Formula & Symmetry & Theory & Remark & Net moment [μB per atom] \\
\hline
In$_2$Ga$_{13}$RhO$_{24}$ & P1 & r2SCANh & - & 0.0 \\
Be$_2$GaGeSiN$_5$ & Cmc2$_1$ & DFT (r2SCAN) & - & 0.0 \\
Ga$_{37}$As$_{34}$ & P3m1 & r2SCAN+rVV10 & - & 0.0 \\
AgVO$_4$ & P$\bar{1}$ & r2SCAN+U & - & 0.0 \\
LaNiSi & P2$_1$3 & DFT (r2SCAN) & - & 0.0 \\
RbAgIn$_2$O$_4$ & P$\bar{6}$m2 & DFT (r2SCAN) & - & 0.0 \\
Nd4O5Te & P-3m1 & hybrid DFT (HSE06) & 4f moments left out & 0.0 \\
K$_2$Ni$_2$Si$_2$O$_7$ & C2/m & r2SCAN+U & - & 0.0 \\
Be3TeSe2 & P3m1 & r2SCAN+rVV10 & - & 0.0 \\
TiRuGe & Pnma & DFT (r2SCAN) & - & 0.0 \\
IrSiAsP & P2$_1$ & DFT (r2SCAN) & - & 0.0 \\
ZnGa$_{14}$GeN$_{16}$ & Pmm2 & r2SCANh & - & 0.0 \\
Zr2AlN & Cmcm & DFT (r2SCAN) & - & 0.0 \\
KTaO$_2$ & P6$_3$/mmc & hybrid DFT (HSE06) & - & 0.0 \\
Pd$_2$B & Pbcn & DFT (r2SCAN) & - & 0.0 \\
NaBaLaWO$_6$ & Pc & hybrid DFT (HSE06) & - & 0.0 \\